DFT results

With SCAN, we obtain for PtTi2 (Fm-3m) an average DOS within approximately ±0.2 eV of the Fermi level of 0.864 states/eV per atom.
With revPBE+D3(BJ), we obtain for Ga2SSe2 (P3m1) (at 3 GPa) a computed bandgap of 0.00 eV.